N12-SX gives Rb3AgH4 [Imm2] a calculated minimum direct energy gap of 2.928 eV.